First-principles data

zirconium tungsten carbide (Zr2W2C3) (R3m, rhombohedral), Fe incorporated on the W sublattice (site 1 of 2), 1 in 8 by LDA → DOS within ~0.4 eV of EF 0.414 states/eV per atom, spin polarization near the Fermi level -6.12 %, total magnetic moment per cell 1.862 μB, highest spin moment of any atom 1.634 μB
ordered Ge0.25Si0.75 (Pmma, orthorhombic) by LDA → computed largest energy gap near the Fermi level 0.362 eV, computed E_LUMO − E_HOMO 0.362 eV
HfO2 (Pca21), Nb substituting for Hf, 1 in 8 by PBEsol → lattice constant a 5.217 angstrom, b 5.002 angstrom, c 5.037 angstrom, average distance from the dopant site to its 7 nearest neighbors 2.115 angstrom, change in cell volume per atom -0.610 %
(0001)-oriented 4H-Ag surface, 16.4 Å film by PBE+D3(BJ) (remark: doubtful: it includes the strain energy of another functional's geometry) → surface formation energy 1.37 J/m²; vs measured: Ag (Fm-3m): mean surface energy = 1.14 J/m²
Co-Ag-Cu compound CoAgCu2 (P-6m2, hexagonal) by MACE-MPA-0 (machine-learned potential) → polycrystalline shear modulus in the Voigt-Reuss-Hill approximation 39.07 GPa, VRH Young's modulus 105.4 GPa, C11 191.0 GPa, C12 116.0 GPa, C13 64.70 GPa, C33 185.6 GPa
palladium platinum silicide (PdPtSi2) (Pmn2_1, orthorhombic), (100) surface, 7.2 Å film by r2SCAN (remark: doubtful: it includes the strain energy of another functional's geometry) → surface formation energy 1.52 J/m²
aluminum nitride (AlN), (10-10) surface, 8.1 Å film by HSE06@PBE → computed electronic band gap 3.84 eV; vs measured: bulk AlN (wurtzite, P63mc): band gap = 6.2 eV (300 K, direct)
Sb2 Sn1 Te4 (R-3m, rhombohedral), 2D slab, 2 layers by rVV10 → CBM depth below vacuum 4.45 eV
(010)-oriented As1 Ga3 P2 surface (Imm2, orthorhombic), 17.8 Å film by PBE → computed minimum direct energy gap 1.208 eV
In2GaTe3 (P-3m1), Sn substituting for In, 25% Sn by r2SCAN → DOS within ~0.4 eV of EF 0.377 states/eV per atom
YAg4In (F-43m) by LDA (remark: doubtful) → DOS within ~0.4 eV of EF 0.143 states/eV per atom
thorium ruthenium germanide (ThRu2Ge2) (I4/mmm, tetragonal), (100) surface, 8.5 Å film by PBEsol → surface formation energy 2.04 J/m²